Relaxed structures from a DFT study of an adlayer of dmbd on Al/Ru-terminated RuAl(110)

They can include metastable forms and reference structures, such as a clean host or a free molecule. Learned potentials proposed many of the starting structures, and made any amorphous part.

A slab (Al56C42H70Ru56), relaxed in rev-vdW-DF2 with the first 56 atoms held:
224
Lattice="14.6617 0 0 -4.8872 12.0953 0 0 0 25" pbc="T T F"
Al 3.665 0 6
Al 10.996 0 6
Ru 1.222 0.864 6
Ru 8.553 0.864 6
Al 6.109 1.728 6
Al 13.44 1.728 6
Ru 3.665 2.592 6
Ru 10.996 2.592 6
Al 1.222 3.456 6
Al 8.553 3.456 6
Ru -1.222 4.32 6
Ru 6.109 4.32 6
Al 3.665 5.184 6
Al 10.996 5.184 6
Ru 1.222 6.048 6
Ru 8.553 6.048 6
Al -1.222 6.912 6
Al 6.109 6.912 6
Ru 3.665 7.776 6
Ru 10.996 7.776 6
Al 1.222 8.639 6
Al 8.553 8.639 6
Ru -1.222 9.503 6
Ru 6.109 9.503 6
Al -3.665 10.367 6
Al 3.665 10.367 6
Ru 1.222 11.231 6
Ru 8.553 11.231 6
Al 0 0 8.116
Al 7.331 0 8.116
Ru 4.887 0.864 8.116
Ru 12.218 0.864 8.116
Al 2.444 1.728 8.116
Al 9.774 1.728 8.116
Ru 0 2.592 8.116
Ru 7.331 2.592 8.116
Al 4.887 3.456 8.116
Al 12.218 3.456 8.116
Ru 2.444 4.32 8.116
Ru 9.774 4.32 8.116
Al 0 5.184 8.116
Al 7.331 5.184 8.116
Ru -2.444 6.048 8.116
Ru 4.887 6.048 8.116
Al 2.444 6.912 8.116
Al 9.774 6.912 8.116
Ru 0 7.776 8.116
Ru 7.331 7.776 8.116
Al -2.444 8.639 8.116
Al 4.887 8.639 8.116
Ru 2.444 9.503 8.116
Ru 9.774 9.503 8.116
Al 0 10.367 8.116
Al 7.331 10.367 8.116
Ru -2.444 11.231 8.116
Ru 4.887 11.231 8.116
Al 11.015 0.027 10.234
Ru 8.543 0.839 10.204
Ru 1.187 0.896 10.217
Al 6.11 1.741 10.208
Ru 3.657 2.575 10.201
Ru 10.986 2.619 10.184
Al 8.532 3.443 10.249
Al 1.223 3.479 10.202
Ru -1.23 4.32 10.199
Ru 6.113 4.329 10.176
Al 3.662 5.17 10.245
Al 10.987 5.204 10.223
Ru 8.552 6.043 10.219
Ru 1.239 6.072 10.186
Al -1.221 6.912 10.239
Ru 3.687 7.769 10.226
Ru 10.999 7.795 10.214
Ru -1.211 9.503 10.218
Ru 6.09 9.536 10.24
Ru 8.552 11.219 10.218
Ru 1.194 11.259 10.228
Al 13.399 1.72 10.257
Al 6.121 6.928 10.26
Al 8.531 8.621 10.258
Al 1.249 8.66 10.262
Al 3.636 10.35 10.267
Al -3.643 10.388 10.252
Al -1.266 12.08 10.258
Al 14.627 0.054 12.242
Al 9.755 1.793 12.184
Al 4.888 3.519 12.182
Al 0.002 5.282 12.18
Al 9.733 6.978 12.238
Al 2.444 1.657 12.284
Ru 0.001 2.654 12.344
Al 12.208 3.415 12.267
Al 7.338 5.089 12.251
Al 2.513 6.832 12.284
Al -2.357 8.567 12.278
Al 4.87 8.688 12.293
Al 7.398 10.293 12.312
Al -0.04 10.415 12.262
Al 2.46 12.007 12.301
Ru 4.896 0.896 12.359
Ru 7.291 2.483 12.404
Ru 2.402 4.206 12.394
Ru 9.798 4.316 12.385
Ru 4.925 6.004 12.446
Ru 12.188 5.963 12.381
Ru 0.085 7.768 12.435
Ru 9.85 9.493 12.415
Ru 4.939 11.262 12.376
Ru 12.182 0.834 12.461
Ru 7.256 7.675 12.499
Ru 2.4 9.436 12.509
Ru -2.519 11.18 12.518
H 0.167 3.811 13.832
H 5.114 1.969 13.879
H 9.737 5.307 13.948
H 9.841 0.187 13.971
H 2.145 4.659 14.101
H 11.684 6.381 14.063
H 11.662 1.406 14.184
H 7.162 2.866 14.154
C 1.451 0.009 14.27
H 0.38 0.271 14.337
C 6.295 8.499 14.288
C 1.532 10.336 14.287
H 0.474 10.646 14.348
C -0.553 8.336 14.423
H 5.209 8.698 14.36
C 9.21 10.03 14.406
C 7.735 1.877 14.483
C 2.707 3.672 14.483
C -2.236 5.549 14.489
C 4.361 6.384 14.494
H -0.805 9.383 14.544
H 8.9 11.063 14.517
C 12.434 0.641 14.627
C 4.822 1.128 14.626
C -0.19 3.01 14.585
C 9.718 4.307 14.561
C 5.748 6.081 14.581
C 6.748 7.183 14.631
H 4.043 7.407 14.65
C 0.807 7.944 14.579
C 10.578 9.7 14.6
C 4.89 11.336 14.629
H 8.795 2.063 14.672
H 3.759 3.854 14.684
H -1.264 5.967 14.723
C 1.869 8.986 14.65
C -3.056 10.77 14.658
H 1.989 0.83 14.761
H 13.409 3.027 14.824
H 8.716 3.99 14.83
H 6.781 9.352 14.764
H 2.103 11.127 14.788
H 3.771 1.073 14.901
H 13.379 1.123 14.865
H -1.281 7.679 14.891
H 8.502 9.345 14.854
H 3.88 11.033 14.884
H 3.7 5.662 14.969
H 5.503 3.969 15.097
H 0.399 5.86 15.087
H 10.158 7.639 15.098
H 7.152 4.563 15.304
H 2.072 6.317 15.325
C 6.098 4.843 15.384
C 1.047 6.686 15.393
H -2.824 8.081 15.398
C 10.814 8.451 15.424
C 7.116 1.282 15.59
C 2.063 3.15 15.613
C 11.879 4.91 15.615
H 8.481 6.245 15.64
H 3.793 9.296 15.633
H -1.155 11.215 15.612
C 5.718 1.014 15.687
C 0.665 2.879 15.674
C 10.587 4.33 15.656
C 5.793 11.325 15.702
C 7.076 11.928 15.67
C 7.753 7.058 15.763
C 2.809 8.875 15.841
C -2.098 10.711 15.835
H 8.304 7.986 15.924
H 2.962 7.859 16.213
H -1.866 9.702 16.187
H 5.9 5.038 16.456
H 0.844 6.893 16.463
H 10.579 8.667 16.486
H 9.03 1.08 16.575
H 9.038 11.951 16.579
H 3.944 3.101 16.684
H -0.931 5.162 16.715
H 7.201 6.858 16.702
H 2.37 9.454 16.678
H -2.568 11.243 16.687
C 7.963 0.984 16.803
C 8.011 11.666 16.832
H 13.677 2.274 16.933
C 2.869 3.024 16.884
H 9.024 3.495 16.889
C -1.999 5.003 16.905
C 5.213 0.551 17.035
C 0.097 2.436 16.998
C 10.082 3.772 16.966
C 5.411 10.634 16.995
H 4.123 0.542 17.08
H 5.874 9.632 17.069
H 4.332 10.504 17.089
H 8.021 10.601 17.114
H 2.898 12.067 17.196
H 0.562 1.493 17.334
H 10.644 2.874 17.279
H 0.679 11.624 17.264
H 2.685 2.08 17.419
H 12.554 4.116 17.541
H -2.359 5.865 17.499
H 7.73 1.679 17.631
H 2.602 3.834 17.589
H 12.607 0.136 17.735
H 5.58 1.199 17.847
H 0.291 3.177 17.791
H 10.181 4.508 17.781
H 5.752 11.206 17.87

A slab (Al56C42H70Ru56), relaxed in rev-vdW-DF2 with the first 56 atoms held:
224
Lattice="14.6617 0 0 -4.8872 12.0953 0 0 0 25" pbc="T T F"
Al 3.665 0 6
Al 10.996 0 6
Ru 1.222 0.864 6
Ru 8.553 0.864 6
Al 6.109 1.728 6
Al 13.44 1.728 6
Ru 3.665 2.592 6
Ru 10.996 2.592 6
Al 1.222 3.456 6
Al 8.553 3.456 6
Ru -1.222 4.32 6
Ru 6.109 4.32 6
Al 3.665 5.184 6
Al 10.996 5.184 6
Ru 1.222 6.048 6
Ru 8.553 6.048 6
Al -1.222 6.912 6
Al 6.109 6.912 6
Ru 3.665 7.776 6
Ru 10.996 7.776 6
Al 1.222 8.639 6
Al 8.553 8.639 6
Ru -1.222 9.503 6
Ru 6.109 9.503 6
Al -3.665 10.367 6
Al 3.665 10.367 6
Ru 1.222 11.231 6
Ru 8.553 11.231 6
Al 0 0 8.116
Al 7.331 0 8.116
Ru 4.887 0.864 8.116
Ru 12.218 0.864 8.116
Al 2.444 1.728 8.116
Al 9.774 1.728 8.116
Ru 0 2.592 8.116
Ru 7.331 2.592 8.116
Al 4.887 3.456 8.116
Al 12.218 3.456 8.116
Ru 2.444 4.32 8.116
Ru 9.774 4.32 8.116
Al 0 5.184 8.116
Al 7.331 5.184 8.116
Ru -2.444 6.048 8.116
Ru 4.887 6.048 8.116
Al 2.444 6.912 8.116
Al 9.774 6.912 8.116
Ru 0 7.776 8.116
Ru 7.331 7.776 8.116
Al -2.444 8.639 8.116
Al 4.887 8.639 8.116
Ru 2.444 9.503 8.116
Ru 9.774 9.503 8.116
Al 0 10.367 8.116
Al 7.331 10.367 8.116
Ru -2.444 11.231 8.116
Ru 4.887 11.231 8.116
Al 11.015 0.019 10.232
Ru 8.538 0.848 10.207
Ru 1.187 0.891 10.213
Al 6.103 1.745 10.206
Ru 3.654 2.585 10.198
Ru 10.995 2.596 10.178
Al 1.214 3.477 10.203
Ru -1.237 4.336 10.189
Ru 6.124 4.331 10.181
Al 3.675 5.177 10.239
Al 10.946 5.166 10.234
Ru 1.252 6.072 10.184
Ru 8.543 6.059 10.234
Al -1.19 6.934 10.204
Ru 3.679 7.778 10.226
Ru 10.993 7.775 10.231
Ru -1.217 9.511 10.218
Ru 6.086 9.54 10.24
Ru 8.556 11.217 10.214
Ru 1.19 11.265 10.226
Al 13.407 1.721 10.252
Al 8.56 3.457 10.266
Al 6.112 6.932 10.26
Al 8.531 8.623 10.27
Al 1.242 8.663 10.264
Al -3.653 10.373 10.261
Al 3.627 10.357 10.265
Al -1.269 12.087 10.253
Al 14.63 0.043 12.24
Al 9.767 1.792 12.178
Al 12.198 3.421 12.238
Al 4.896 3.527 12.184
Al 0.027 5.269 12.174
Al 2.416 1.669 12.276
Ru -0.02 2.659 12.343
Al 7.365 5.091 12.25
Ru -2.42 5.991 12.272
Al 2.531 6.836 12.285
Al 9.721 6.897 12.288
Al -2.347 8.59 12.286
Al 4.847 8.699 12.28
Al 7.406 10.314 12.302
Al -0.049 10.428 12.255
Al 2.443 12.023 12.306
Ru 12.194 0.819 12.449
Ru 4.867 0.91 12.362
Ru 7.284 2.487 12.4
Ru 2.412 4.21 12.378
Ru 0.089 7.754 12.436
Ru 9.855 9.434 12.434
Ru 4.921 11.273 12.367
Ru 9.827 4.306 12.506
Ru 4.947 6.006 12.451
Ru 7.221 7.719 12.506
Ru 2.367 9.447 12.516
Ru -2.53 11.187 12.51
H 0.103 3.81 13.846
H 5.067 2.003 13.863
H 9.827 0.201 13.954
H 11.745 6.564 13.977
H 7.172 2.831 14.145
H 2.064 4.685 14.064
C 1.402 0.014 14.241
H 11.662 1.395 14.197
C 9.355 5.489 14.231
C 6.193 8.575 14.233
H 0.326 0.255 14.316
H 5.104 8.788 14.295
C 1.467 10.331 14.288
H 0.411 10.653 14.342
C 7.659 1.768 14.432
C 12.314 5.638 14.404
H 9.717 6.527 14.367
C -0.64 8.353 14.384
C 9.177 10.014 14.404
C 2.667 3.729 14.472
H 8.314 5.486 14.54
C 4.263 6.463 14.451
H -0.878 9.405 14.495
H 8.841 11.044 14.467
C 12.409 0.619 14.634
C 4.729 1.175 14.608
H 8.73 1.866 14.604
C -0.202 2.978 14.583
C 5.652 6.165 14.595
H 3.944 7.489 14.588
C 0.715 7.945 14.583
C -3.09 10.784 14.65
C 4.845 11.361 14.623
H 1.92 0.85 14.727
H 3.708 3.96 14.676
C 6.626 7.288 14.691
C 1.784 8.98 14.662
H 6.664 9.444 14.695
C 10.542 9.712 14.652
H 13.398 2.931 14.811
H -1.392 7.716 14.843
H 2.039 11.117 14.796
H 13.368 1.071 14.873
H 3.676 1.184 14.88
C 10.162 4.48 14.889
H 3.584 5.752 14.917
H -1.4 5.907 14.858
H 8.466 9.331 14.854
H 3.826 11.077 14.869
H 5.361 4.068 15.138
H 0.278 5.867 15.101
C 11.542 4.784 15.176
H 7.016 4.605 15.323
C 5.976 4.93 15.416
H 1.944 6.317 15.394
C 0.919 6.695 15.422
H 9.977 7.813 15.518
C 7.019 1.235 15.565
C 2.04 3.207 15.611
H -2.936 8.063 15.557
C 10.759 8.568 15.622
H -1.197 11.31 15.564
C 5.612 1.045 15.678
C 0.659 2.867 15.672
H 3.69 9.322 15.662
C 5.737 11.34 15.705
C 7.034 11.91 15.676
H 8.429 3.496 15.763
C -2.11 10.765 15.811
C 2.716 8.873 15.859
C 9.484 3.673 15.969
C 7.419 7.299 15.995
H 9.965 2.701 16.144
H 8.034 8.197 16.108
H 8.057 6.427 16.182
H 2.892 7.855 16.218
H -1.825 9.767 16.156
C 12.117 4.321 16.489
H 5.798 5.136 16.49
H 0.68 6.913 16.482
H 8.918 0.934 16.56
H -1.479 4.566 16.561
H 8.999 11.879 16.582
H 3.918 3.248 16.693
H 11.989 3.242 16.658
H 10.677 8.969 16.652
H 2.257 9.43 16.7
H -2.584 11.275 16.673
C 7.849 0.946 16.793
H 6.677 7.325 16.818
C 7.964 11.622 16.836
H 13.725 2.123 16.931
C 2.842 3.173 16.893
H 9.532 4.231 16.924
C 5.085 0.648 17.037
C 0.124 2.377 16.994
C 5.331 10.663 16.997
H 3.994 0.679 17.072
H 5.77 9.651 17.079
H 4.248 10.558 17.083
H 7.945 10.558 17.121
H 0.665 1.477 17.332
H 11.593 4.826 17.322
H 0.511 11.717 17.303
H 2.702 12.077 17.255
H 2.667 2.269 17.492
H 2.564 4.029 17.536
H 7.682 1.716 17.569
H 12.577 0.1 17.74
H 5.471 1.31 17.827
H 0.25 3.133 17.789
H 5.677 11.23 17.874

A slab (Al56C48H80Ru56), relaxed in rev-vdW-DF2 with the first 56 atoms held:
240
Lattice="14.6617 0 0 -4.8872 12.0953 0 0 0 25" pbc="T T F"
Al 3.665 0 6
Al 10.996 0 6
Ru 1.222 0.864 6
Ru 8.553 0.864 6
Al 6.109 1.728 6
Al 13.44 1.728 6
Ru 3.665 2.592 6
Ru 10.996 2.592 6
Al 1.222 3.456 6
Al 8.553 3.456 6
Ru -1.222 4.32 6
Ru 6.109 4.32 6
Al 3.665 5.184 6
Al 10.996 5.184 6
Ru 1.222 6.048 6
Ru 8.553 6.048 6
Al -1.222 6.912 6
Al 6.109 6.912 6
Ru 3.665 7.776 6
Ru 10.996 7.776 6
Al 1.222 8.639 6
Al 8.553 8.639 6
Ru -1.222 9.503 6
Ru 6.109 9.503 6
Al -3.665 10.367 6
Al 3.665 10.367 6
Ru 1.222 11.231 6
Ru 8.553 11.231 6
Al 0 0 8.116
Al 7.331 0 8.116
Ru 4.887 0.864 8.116
Ru 12.218 0.864 8.116
Al 2.444 1.728 8.116
Al 9.774 1.728 8.116
Ru 0 2.592 8.116
Ru 7.331 2.592 8.116
Al 4.887 3.456 8.116
Al 12.218 3.456 8.116
Ru 2.444 4.32 8.116
Ru 9.774 4.32 8.116
Al 0 5.184 8.116
Al 7.331 5.184 8.116
Ru -2.444 6.048 8.116
Ru 4.887 6.048 8.116
Al 2.444 6.912 8.116
Al 9.774 6.912 8.116
Ru 0 7.776 8.116
Ru 7.331 7.776 8.116
Al -2.444 8.639 8.116
Al 4.887 8.639 8.116
Ru 2.444 9.503 8.116
Ru 9.774 9.503 8.116
Al 0 10.367 8.116
Al 7.331 10.367 8.116
Ru -2.444 11.231 8.116
Ru 4.887 11.231 8.116
Al 10.968 0.01 10.236
Ru 1.233 0.831 10.225
Ru 8.498 0.868 10.192
Al 13.436 1.717 10.242
Ru 3.651 2.595 10.219
Ru 10.992 2.596 10.194
Al 1.21 3.424 10.231
Al 8.581 3.48 10.212
Ru -1.201 4.302 10.206
Ru 6.119 4.305 10.22
Al 3.688 5.2 10.22
Al 10.996 5.194 10.198
Ru 1.23 6.037 10.196
Ru 8.529 6.031 10.249
Al -1.228 6.906 10.203
Ru 3.677 7.801 10.216
Ru 10.99 7.787 10.18
Al 8.558 8.642 10.235
Al 1.242 8.654 10.22
Ru -1.225 9.511 10.225
Ru 6.114 9.505 10.231
Al 3.7 10.396 10.238
Ru 1.238 11.226 10.234
Ru 8.556 11.233 10.214
Al 3.685 0.001 10.288
Al 6.042 1.696 10.25
Al 6.117 6.914 10.278
Al -3.66 10.359 10.267
Al 9.75 1.645 12.137
Al 2.501 1.61 12.208
Al 4.846 3.448 12.247
Al 12.185 3.48 12.182
Al 2.473 6.921 12.201
Al 9.87 6.854 12.163
Al -2.429 8.54 12.186
Al -0.028 10.456 12.228
Al 7.271 10.529 12.152
Al 9.771 12.047 12.198
Al 7.297 0.022 12.311
Ru 7.357 2.642 12.274
Al -0.035 5.249 12.267
Ru -2.413 6.02 12.325
Ru 0.074 7.817 12.295
Al 4.977 8.627 12.27
Ru 2.262 4.22 12.374
Al 7.19 5.246 12.351
Ru 4.788 6.052 12.421
Ru 7.538 7.812 12.428
Ru 12.23 1.037 12.508
Ru 0.033 2.499 12.497
Ru 9.669 4.249 12.481
Ru 2.396 9.484 12.46
Ru 9.771 9.506 12.519
Ru 5.008 0.985 12.671
Ru -2.428 11.147 12.692
Ru 4.761 11.158 12.671
H 6.366 11.857 13.301
C 13.804 0.987 13.898
C 8.048 9.6 13.906
H 2.133 6.055 13.994
H 14.397 0.061 14.133
H 7.333 2.841 14.064
C 8.37 3.446 14.134
H 11.018 3.381 14.15
C -1.296 5.096 14.109
C 8.911 7.052 14.062
H 0.597 7.7 14.07
H 7.287 8.734 14.053
H -2.833 9.854 14.104
H -3.447 11.716 14.126
H 4.38 3.514 14.236
H -1.464 4.013 14.204
H 9.379 6.058 14.198
C 3.202 6.326 14.218
C 1.287 8.665 14.162
C 4.591 2.421 14.347
C 11.506 2.36 14.252
H 0.487 2.856 14.261
C 1.303 3.669 14.279
H -2.263 5.625 14.335
H 5.487 8.695 14.347
H 7.494 10.497 14.257
C 2.335 0.316 14.446
C 6.133 5.509 14.431
H -1.343 8.901 14.415
C 5.043 9.716 14.415
C -1.72 9.931 14.432
H 1.798 11.412 14.413
C 5.886 0.081 14.469
H 1.88 1.31 14.513
H 10.667 1.716 14.549
H 9.076 2.68 14.468
H 0.62 9.449 14.543
C 9.126 0.003 14.608
H 3.585 2.091 14.635
H 5.417 4.704 14.603
H 3.603 5.383 14.599
H 7.96 6.966 14.602
C 9.801 8.102 14.586
H 8.826 1.056 14.658
H 2.148 3.125 14.728
H 5.652 6.454 14.7
C 9.261 9.402 14.677
H 4 9.51 14.695
H 0.115 11.557 14.732
H 3.327 11.55 14.878
C -0.281 5.425 15.136
C 13.56 1.587 15.224
C 8.181 4.32 15.306
C 0.856 4.674 15.276
H 11.249 6.691 15.334
C 3.112 7.316 15.294
C 2.241 8.378 15.252
C 12.486 2.398 15.362
C 7.226 5.285 15.414
C 5.451 2.203 15.549
C 6.109 1.031 15.609
H -1.205 7.288 15.604
C 10.803 7.653 15.611
C 5.667 10.464 15.568
C -1.565 10.629 15.67
C 5.226 11.73 15.672
C -1.992 11.95 15.675
H -3.062 8.379 15.796
C 9.579 10.264 15.864
H -4.025 10.556 15.914
H 8.951 11.158 15.871
C -0.65 6.496 16.12
H 0.576 0.621 16.191
H 1.543 10.165 16.244
H 9.803 3.28 16.261
H 11.821 4.225 16.288
H 7.024 8.952 16.347
C -0.173 1.383 16.393
H 2.711 4.427 16.373
C 2.194 9.309 16.44
H 4.874 4.078 16.481
C 9.121 4.107 16.461
C 1.67 4.733 16.544
H 6.617 7.036 16.527
C 3.929 7.114 16.54
H 0.364 2.311 16.642
C 12.307 3.28 16.568
H 4.42 6.137 16.551
H 0.224 6.949 16.605
H 10.27 7.498 16.571
H 4.704 7.887 16.638
H 2.694 1.73 16.738
C 5.33 3.115 16.743
H 9.736 4.998 16.68
C 7.198 6.123 16.673
H -0.605 9.007 16.735
H 3.191 9.692 16.716
C 6.407 9.794 16.689
H 2.677 11.941 16.719
H 9.848 1.442 16.831
H 9.363 9.703 16.792
C 10.304 0.45 16.92
C 6.804 0.614 16.879
C 2.935 0.677 16.93
H -1.315 6.105 16.914
C -1.122 9.95 16.934
H -1.387 3.529 17.027
H 1.679 5.724 17.01
H 8.204 6.408 17.015
H 11.372 0.585 17.157
H 6.308 3.327 17.198
H 7.072 10.506 17.2
H 13.935 1.086 17.301
H 1.255 4.034 17.296
H 1.799 8.795 17.338
H 3.928 0.635 17.399
H 7.294 1.471 17.366
H 11.682 2.818 17.351
H 8.574 3.873 17.393
H 4.706 2.666 17.537
H 6.722 5.574 17.509
H 3.312 7.191 17.452
H 5.722 9.405 17.466
H -0.455 10.587 17.533
H 6.085 0.208 17.619
H -1.997 9.723 17.574
H 2.215 0.302 17.682
H 4.952 12.055 17.796

A slab (Al56C48H80Ru56), relaxed in rev-vdW-DF2 with the first 56 atoms held:
240
Lattice="14.6617 0 0 -4.8872 12.0953 0 0 0 25" pbc="T T F"
Al 3.665 0 6
Al 10.996 0 6
Ru 1.222 0.864 6
Ru 8.553 0.864 6
Al 6.109 1.728 6
Al 13.44 1.728 6
Ru 3.665 2.592 6
Ru 10.996 2.592 6
Al 1.222 3.456 6
Al 8.553 3.456 6
Ru -1.222 4.32 6
Ru 6.109 4.32 6
Al 3.665 5.184 6
Al 10.996 5.184 6
Ru 1.222 6.048 6
Ru 8.553 6.048 6
Al -1.222 6.912 6
Al 6.109 6.912 6
Ru 3.665 7.776 6
Ru 10.996 7.776 6
Al 1.222 8.639 6
Al 8.553 8.639 6
Ru -1.222 9.503 6
Ru 6.109 9.503 6
Al -3.665 10.367 6
Al 3.665 10.367 6
Ru 1.222 11.231 6
Ru 8.553 11.231 6
Al 0 0 8.116
Al 7.331 0 8.116
Ru 4.887 0.864 8.116
Ru 12.218 0.864 8.116
Al 2.444 1.728 8.116
Al 9.774 1.728 8.116
Ru 0 2.592 8.116
Ru 7.331 2.592 8.116
Al 4.887 3.456 8.116
Al 12.218 3.456 8.116
Ru 2.444 4.32 8.116
Ru 9.774 4.32 8.116
Al 0 5.184 8.116
Al 7.331 5.184 8.116
Ru -2.444 6.048 8.116
Ru 4.887 6.048 8.116
Al 2.444 6.912 8.116
Al 9.774 6.912 8.116
Ru 0 7.776 8.116
Ru 7.331 7.776 8.116
Al -2.444 8.639 8.116
Al 4.887 8.639 8.116
Ru 2.444 9.503 8.116
Ru 9.774 9.503 8.116
Al 0 10.367 8.116
Al 7.331 10.367 8.116
Ru -2.444 11.231 8.116
Ru 4.887 11.231 8.116
Al 10.97 0.007 10.238
Ru 1.232 0.828 10.22
Ru 8.501 0.865 10.196
Al 6.043 1.694 10.25
Al 13.437 1.717 10.244
Ru 3.647 2.59 10.21
Ru 10.994 2.594 10.197
Al 1.207 3.42 10.227
Al 8.583 3.479 10.214
Ru -1.202 4.303 10.206
Ru 6.118 4.297 10.225
Al 3.688 5.201 10.225
Al 11.001 5.192 10.199
Ru 1.23 6.035 10.192
Ru 8.532 6.032 10.243
Al -1.226 6.907 10.206
Ru 3.678 7.799 10.217
Ru 10.989 7.789 10.183
Al 8.563 8.642 10.231
Al 1.243 8.652 10.222
Ru -1.222 9.511 10.225
Ru 6.121 9.499 10.239
Al 3.706 10.392 10.239
Ru 1.242 11.226 10.236
Ru 8.554 11.235 10.21
Al 6.117 6.911 10.277
Al -3.657 10.361 10.262
Al -1.2 12.092 10.287
Al 9.757 1.637 12.145
Al 2.5 1.598 12.204
Al 4.819 3.451 12.227
Al 12.195 3.476 12.19
Al 9.881 6.841 12.162
Al 2.466 6.911 12.199
Al -2.423 8.535 12.184
Al -0.024 10.456 12.229
Al 7.279 10.534 12.157
Al 9.775 12.045 12.193
Al 7.302 0.011 12.318
Ru 7.368 2.623 12.275
Al -0.031 5.249 12.266
Al 7.206 5.234 12.315
Ru -2.401 6.017 12.335
Ru 0.078 7.817 12.3
Al 4.974 8.626 12.284
Ru 2.254 4.213 12.363
Ru 4.781 6.069 12.431
Ru 7.526 7.808 12.424
Ru 12.238 1.035 12.517
Ru 0.043 2.492 12.491
Ru 9.684 4.239 12.474
Ru 2.401 9.48 12.462
Ru 9.766 9.517 12.5
Ru 5.01 0.995 12.666
Ru -2.429 11.132 12.696
Ru 4.769 11.149 12.685
H 6.374 11.854 13.31
C 13.826 0.973 13.897
C 8.08 9.614 13.917
H 2.143 6.081 13.999
H 7.293 8.778 14.05
H 14.412 0.04 14.122
H 7.435 2.777 14.091
C -1.3 5.112 14.123
C 8.958 7.018 14.054
H 0.619 7.706 14.08
H -2.82 9.829 14.121
H -3.45 11.686 14.143
C 8.458 3.384 14.167
H 11.045 3.36 14.187
H 4.278 3.506 14.237
H -1.467 4.029 14.217
C 3.214 6.329 14.23
C 1.308 8.669 14.173
C 11.541 2.349 14.28
C 4.549 2.424 14.342
H 0.46 2.887 14.256
C 1.296 3.679 14.279
H 5.836 4.227 14.339
C 6.228 5.242 14.349
H 9.31 6.012 14.303
H 7.871 7.033 14.312
H 7.549 10.522 14.274
H -2.263 5.644 14.357
H 5.524 8.694 14.369
H -1.319 8.89 14.416
C 5.078 9.712 14.438
C -1.707 9.917 14.437
H 1.809 11.452 14.425
C 5.887 0.11 14.471
C 2.327 0.292 14.454
H 1.867 1.284 14.516
H 9.168 2.626 14.503
H 10.716 1.683 14.572
H 3.565 2.032 14.619
H 3.586 5.372 14.613
H 5.458 5.96 14.647
H 0.642 9.454 14.552
C 4.232 12.071 14.626
H 8.784 1.016 14.678
H 2.128 3.118 14.729
C 9.771 8.051 14.668
C 9.277 9.368 14.702
H 4.037 9.504 14.72
H 0.124 11.576 14.733
H 3.344 11.485 14.894
C -0.277 5.44 15.142
C 13.599 1.564 15.229
C 8.279 4.291 15.308
C 0.859 4.686 15.277
C 3.139 7.324 15.301
C 2.269 8.387 15.26
C 12.531 2.382 15.378
C 7.291 5.237 15.355
H 11.207 6.636 15.422
C 5.423 2.232 15.54
C 6.097 1.07 15.606
H -1.208 7.295 15.629
C 5.698 10.473 15.586
C 10.788 7.616 15.678
C -1.546 10.619 15.674
C 5.234 11.732 15.686
C -1.982 11.935 15.679
H -3.058 8.335 15.806
C 9.613 10.24 15.878
H -3.988 10.518 15.922
H 8.998 11.143 15.873
C -0.637 6.507 16.133
H 0.601 0.576 16.2
H 6.654 7.088 16.235
H 1.582 10.182 16.247
H 9.887 3.31 16.341
H 11.89 4.21 16.32
C -0.13 1.356 16.394
H 4.879 4.134 16.42
H 2.705 4.401 16.382
H 7.083 8.991 16.381
C 2.23 9.324 16.444
C 9.206 4.15 16.481
C 1.675 4.745 16.544
H 4.469 6.153 16.541
C 7.22 6.193 16.512
C 3.971 7.127 16.537
H 0.429 2.276 16.625
C 12.372 3.261 16.589
H 0.242 6.967 16.601
H 4.742 7.905 16.63
H 2.704 1.718 16.737
C 5.303 3.166 16.716
H 9.822 5.05 16.654
H 10.29 7.513 16.662
H -0.55 9.014 16.731
H 3.229 9.705 16.715
C 6.446 9.821 16.712
H 2.675 11.991 16.712
H 9.842 1.454 16.825
H 9.39 9.699 16.816
C 10.297 0.463 16.929
C 2.954 0.668 16.931
C 6.804 0.667 16.873
H -1.281 6.109 16.941
H 8.213 6.507 16.867
C -1.087 9.945 16.934
H -1.315 3.501 17.038
H 1.717 5.746 16.988
H 11.362 0.598 17.178
H 6.28 3.365 17.183
H 7.091 10.55 17.226
H 13.978 1.084 17.309
H 7.3 1.529 17.346
H 1.235 4.079 17.311
H 1.836 8.816 17.345
H 3.954 0.636 17.387
H 11.754 2.799 17.378
H 8.645 3.977 17.418
H 6.696 5.741 17.375
H 4.654 2.75 17.507
H 3.363 7.194 17.454
H 5.763 9.42 17.487
H -0.433 10.594 17.535
H 6.093 0.269 17.624
H -1.955 9.696 17.575
H 2.247 0.291 17.693
H 4.934 12.075 17.803
